MoGaAl (Fdd2), (010) surface by r2SCAN => surface energy 1.6 J/m²